compound; case; theory; remark; result
the gas-phase reaction Bi(NHtBu)3 → Bi(NH2)(NHtBu)2 + Me2C=CH2; -; ωB97M-V//PBE0-D3(BJ); not checked against measurements; "one-step enthalpic barrier at 298 K 270.3 kJ/mol; single-step Gibbs free energy barrier at 298 K and 1 bar 268 kJ/mol; single-step Gibbs free energy barrier at 500 K and 1 bar 266 kJ/mol; single-step Gibbs free energy barrier at 700 K and 1 bar 264 kJ/mol"
homogeneous gas reaction PtCl2(CO)2 + SiF2 → Pt(SiClF2)Cl(CO)2 (bond insertion); -; CCSD(T)//ωB97X-D3(BJ); "the same calculation in ωB97M-V missed its lab check on activation energies; a lower saddle may exist; its basis overbinds saddles with such heavy atoms, so the barrier is probably too low"; enthalpy of the singlet transition state relative to the separated reactants at 298 K -5.0 kJ/mol
formation of Cu(CH3N(CH3)CHCH(CH3)O)(dmap) and H2 from Cu(dmap)2 and atomic hydrogen by gas-phase abstraction; dmap: 1-dimethylamino-2-propoxide; r2SCAN-D4//ωB97X-D3(BJ); the same calculation in ωB97M-V missed its lab check on activation energies; enthalpy of the singlet transition state relative to the separated reactants at 298 K -26.0 kJ/mol
gas-phase protolysis WH2Cp2 + HCOOH → WH2(HCOO)Cp + CpH; -; PBE0-D3(BJ)//ωB97X-D3(BJ); "the same calculation in ωB97M-V missed its lab check on activation energies; the saddle lies below the separated products"; enthalpy of the singlet transition state relative to the separated reactants at 298 K 127.0 kJ/mol
gas-phase reaction Hf(CH3O)3Cp + HOSiH2OSiH2OH → Hf(OSiH2OSiH2OH)(CH3O)3 + CpH; "second reactant: a molecular model of a pair of neighbouring silanols; surface modeled: silica"; ωB97M-V//ωB97X-D3(BJ); "not checked against measurements; a proton relay through the neighboring OH wasn't searched, and can be far lower; another of the model's groups binds in the highest saddle, which may lie too low"; enthalpy of the singlet transition state relative to the separated reactants at 298 K -10.1 kJ/mol
gas-phase oxidative addition Rh(MeCp) + NH3 → RhH(MeCp)(NH2); -; ωB97M-V//ωB97X-D3(BJ); this method missed its lab check on activation energies; ΔH‡(298 K) relative to separated reactants on the triplet surface 23.8 kJ/mol
gas-phase reaction La(OiPr)3 + NH3 → La(NH2)(OiPr)2 + iPrOH; -; r2SCAN-D4//PBE0-D3(BJ); "not checked against measurements; the saddle lies below the separated products; the reactants first form a complex; the barrier from the reactants' complex may be much higher"; HTS − ΣH(separated reactants) at 298 K, one step -5.3 kJ/mol
the gas-phase reaction HfI4 + cyclo[OSiH2OSiH2] → Hf(OSiH2OSiH2I)I3; "second reactant: a molecular model of a siloxane ring of two Si; surface modeled: silica"; ωB97M-V//ωB97X-D3(BJ); not checked against measurements; enthalpy of the singlet transition state relative to the separated reactants at 298 K -44.4 kJ/mol
gas-phase reaction Bi(NMe2)3 + HF → BiF(NMe2)2 + HNMe2; -; ωB97M(2)//PBE0-D3(BJ); "not checked against measurements; the reactants first form a complex; the barrier from the reactants' complex may be much higher"; HTS − ΣH(separated reactants) at 298 K, one step -60.1 kJ/mol
gas-phase reaction WOF4 + NH3 → WOF3(NH2) + HF; -; CCSD(T)//PBE0-D3(BJ); "not checked against measurements; the barrier from the reactants' complex may be much higher"; HTS − ΣH(separated reactants) at 298 K, one step 71.1 kJ/mol
the gas-phase protolysis HfI4 + HCl → HfClI3 + HI; -; PW6B95-D3(BJ)//ωB97X-D3(BJ); the same calculation in ωB97M-V missed its lab check on activation energies; enthalpy of the singlet transition state relative to the separated reactants at 298 K 19.8 kJ/mol
the gas-phase reaction Zr(NMe2)4 → ZrH(NMe2)3 + MeN=CH2; -; CCSD(T)//PBE0-D3(BJ); "not checked against measurements; the saddle lies below the separated products"; one-step enthalpic barrier at 298 K 165.2 kJ/mol